Simulation summary

cubic TiRh₆Ir [Fm-3m] was studied in r²SCAN, where its L* (CIELAB colour) equals 89, its a* coordinate in CIELAB color space equals 1, its CIE b* equals 2 and its CIE 1976 a,b chroma equals 3.
Within r²SCAN, Zr2Ni2Rh [P4/mbm] is found to have a L* (CIELAB colour) of 77, an a* coordinate in CIELAB color space of 4, a CIE b* of 0.00 and a CIE 1976 a,b chroma of 4.
Within r²SCAN, orthorhombic MgAlGe [Pnma] is found to have a L* (CIELAB colour) of 81, an a* coordinate in CIELAB color space of -1, a CIE b* of -6 and a CIE 1976 a,b chroma of 6.
Within r²SCAN, tetragonal LaAg₂In₂ [I4/mmm] is found to have a L* (CIELAB colour) of 76, an a* coordinate in CIELAB color space of 6, a CIE b* of -1 and a CIE 1976 a,b chroma of 6.
Within r2SCAN+rVV10, orthorhombic Ba₂AuTe₃ [Cmcm] is found to have a L* (CIELAB colour) of 53, an a* coordinate in CIELAB color space of 2, a CIE b* of -14 and a CIE 1976 a,b chroma of 14.
cubic Ra₂ScReO₆ [Fm-3m] was studied in r²SCAN, where its L* (CIELAB colour) equals 41, its a* coordinate in CIELAB color space equals -3, its CIE b* equals -13 and its CIE 1976 a,b chroma equals 13.
Within r²SCAN, rhombohedral BaAgZn₂ [R3m] is found to have a L* (CIELAB colour) of 85, an a* coordinate in CIELAB color space of -7, a CIE b* of 27 and a CIE 1976 a,b chroma of 28.
Within r²SCAN, tetragonal Mg₂Zr₂Ag [I4/mmm] is found to have a L* (CIELAB colour) of 82, an a* coordinate in CIELAB color space of 5, a CIE b* of -3 and a CIE 1976 a,b chroma of 6.
Ba2Au3InSn4 [P-4m2] was studied in r²SCAN, where its L* (CIELAB colour) equals 79, its a* coordinate in CIELAB color space equals 0.00, its CIE b* equals 2 and its CIE 1976 a,b chroma equals 2.
orthorhombic Sc₂VRu₃ [Cmmm] was studied in r²SCAN, where its L* (CIELAB colour) equals 82, its a* coordinate in CIELAB color space equals 1, its CIE b* equals 2 and its CIE 1976 a,b chroma equals 2.
Within r²SCAN, monoclinic Ta₆C₅ [C2/m] is found to have a L* (CIELAB colour) of 81, an a* coordinate in CIELAB color space of 0.00, a CIE b* of 4 and a CIE 1976 a,b chroma of 4.
Within r²SCAN, monoclinic La₂Au₂Zn [C2/m] is found to have a L* (CIELAB colour) of 82, an a* coordinate in CIELAB color space of 2, a CIE b* of 8 and a CIE 1976 a,b chroma of 8.
Within r²SCAN, hexagonal CaNi₃ZnC [P6/mmm] is found to have a L* (CIELAB colour) of 77, an a* coordinate in CIELAB color space of -1, a CIE b* of 6 and a CIE 1976 a,b chroma of 6.
tetragonal YIr₂Al₂ [P4/nmm] was studied in r²SCAN, where its L* (CIELAB colour) equals 78, its a* coordinate in CIELAB color space equals 4, its CIE b* equals -4 and its CIE 1976 a,b chroma equals 6.
tetragonal ScHf₂Pt₉ [P4/mmm] was studied in r²SCAN, where its L* (CIELAB colour) equals 79, its a* coordinate in CIELAB color space equals 5, its CIE b* equals -3 and its CIE 1976 a,b chroma equals 6.
tetragonal Ca₂La₄Sb₃N₂ [I4/mmm] was studied in r2SCAN+rVV10, where its L* (CIELAB colour) equals 63, its a* coordinate in CIELAB color space equals 2, its CIE b* equals -6 and its CIE 1976 a,b chroma equals 6.
Within r²SCAN, orthorhombic Y₃Mg₉Ag₂ [Immm] is found to have a L* (CIELAB colour) of 80, an a* coordinate in CIELAB color space of 1, a CIE b* of 0.00 and a CIE 1976 a,b chroma of 1.
Within r²SCAN, Sr2MgAu3As4 [P-4m2] is found to have a L* (CIELAB colour) of 68, an a* coordinate in CIELAB color space of 2, a CIE b* of 0.00 and a CIE 1976 a,b chroma of 2.
Within r²SCAN, monoclinic SrMg₁₁Ag [C2/m] is found to have a L* (CIELAB colour) of 92, an a* coordinate in CIELAB color space of 0.00, a CIE b* of 0.00 and a CIE 1976 a,b chroma of 0.00.
MgHfZr [I4mm] was studied in r²SCAN, where its L* (CIELAB colour) equals 80, its a* coordinate in CIELAB color space equals 1, its CIE b* equals 2 and its CIE 1976 a,b chroma equals 2.
Within r²SCAN, cubic Rh₂ZrIn [Fm-3m] is found to have a L* (CIELAB colour) of 69, an a* coordinate in CIELAB color space of 4, a CIE b* of -8 and a CIE 1976 a,b chroma of 9.
Within r²SCAN, tetragonal Hf₂AuAl [P4/mmm] is found to have a L* (CIELAB colour) of 78, an a* coordinate in CIELAB color space of 0.00, a CIE b* of 4 and a CIE 1976 a,b chroma of 4.
orthorhombic ScNi₅ [Cmmm] was studied in r²SCAN, where its L* (CIELAB colour) equals 81, its a* coordinate in CIELAB color space equals 1, its CIE b* equals 4 and its CIE 1976 a,b chroma equals 4.
Within r²SCAN, orthorhombic AuGa [Pnma] is found to have a L* (CIELAB colour) of 89, an a* coordinate in CIELAB color space of 0.00, a CIE b* of 0.00 and a CIE 1976 a,b chroma of 1.
Within r2SCAN+rVV10, orthorhombic terbium tritelluride [Cmcm] is found to have a L* (CIELAB colour) of 74, an a* coordinate in CIELAB color space of 14, a CIE b* of 21 and a CIE 1976 a,b chroma of 26.
monoclinic La₆SiSb₂S₃ [C2/m] was studied in r2SCAN+rVV10, where its L* (CIELAB colour) equals 62, its a* coordinate in CIELAB color space equals -1, its CIE b* equals -3 and its CIE 1976 a,b chroma equals 3.
Within r²SCAN, hexagonal Sc₃Zr₃IrTe₂ [P-62m] is found to have a L* (CIELAB colour) of 76, an a* coordinate in CIELAB color space of -2, a CIE b* of 10 and a CIE 1976 a,b chroma of 10.
Within r²SCAN, orthorhombic TiNbB₃ [Cmcm] is found to have a L* (CIELAB colour) of 77, an a* coordinate in CIELAB color space of -1, a CIE b* of 2 and a CIE 1976 a,b chroma of 2.
tetragonal WMoSn [I4/mmm] was studied in r²SCAN, where its L* (CIELAB colour) equals 81, its a* coordinate in CIELAB color space equals -2, its CIE b* equals 1 and its CIE 1976 a,b chroma equals 2.
Within r²SCAN, monoclinic Ba₃Rh₄Zn₂ [C2/m] is found to have a L* (CIELAB colour) of 76, an a* coordinate in CIELAB color space of 3, a CIE b* of 0.00 and a CIE 1976 a,b chroma of 3.
Within r²SCAN, monoclinic Ni₂IrSn₄ [C2/m] is found to have a L* (CIELAB colour) of 77, an a* coordinate in CIELAB color space of 0.00, a CIE b* of 4 and a CIE 1976 a,b chroma of 4.
tetragonal Ca₂PdGa₃Al₄ [P-4m2] was studied in r²SCAN, where its L* (CIELAB colour) equals 79, its a* coordinate in CIELAB color space equals -3, its CIE b* equals -4 and its CIE 1976 a,b chroma equals 5.